With HSE06, we obtain for Ni(La) in hexagonal La₂O₃ (charge +1, spin 2, about Cs symmetry, nucleus: Ni with 4 O at 1.86 to 1.93 Å, part of the defect and with the most spin) (remark: not checked against measurements; a lower, rearranged state exists) a NQCC of ⁶¹Ni of -38.0 MHz and an asymmetry parameter of the electric-field-gradient (EFG) tensor of 0.13.

Calculations on Ni on Si's site in zinc-blende SiGe (space group F-43m) (an ordered alloy, charge +1, spin 1/2, about C3v symmetry, nucleus: Ni with 4 Ge at 2.31 to 2.35 Å, part of the defect and with the most spin) with DD-PBE0 on HSE06 geometries (remark: not checked against measurements; sensitive to the k-mesh; rough, as it's sensitive to the k-mesh) yield a NQCC of ⁶¹Ni of -21.5 MHz.